First-principles data

Formula & System & Method & Remark & Result \\
\hline
Si DB (SiO2≡Si•) near the SiO$_{2}$/strained Si$_{0.75}$Ge$_{0.25}$(110) interface (Si$_{0.75}$Ge$_{0.25}$ lattice-matched to Si) & 1.4 Å into the amorphous SiO2 from interface 1, total charge +1, reaction: Si-H + H in a bond of the channel → bare Si + H2 & DFT-r2SCAN & one path at one site in one model; the same calculation in HSE06 missed its lab check & energy of the initial state relative to the neutral dangling bond alone, H2 in the gas and a hole at the valence edge of Si0.75Ge0.25 -0.35 eV; energy of the transition state relative to the neutral dangling bond alone, H2 in the gas and a hole at the valence edge of Si0.75Ge0.25 1.03 eV; energy of the final state relative to the neutral dangling bond alone, H2 in the gas and a hole at the valence edge of Si0.75Ge0.25 -0.11 eV \\
a Si dangling bond (backed by two Si and one Ge) near the interface of HfO2/SiO2 on Si0.75Ge0.25(001) strained to Si & 0.4 Å into the Si0.75Ge0.25 from interface 1, the upper (001) face of Si0.75Ge0.25 against SiO2, total charge +1, reaction: Si-H + H on an anion → bare Si + H2 & DFT-r2SCAN & one path at one site in one model; the reactants have a lower arrangement; the same calculation in HSE06 missed its lab check & energy of the initial state relative to the neutral dangling bond alone, H2 in the gas and a hole at the valence edge of Si0.75Ge0.25 0.12 eV \\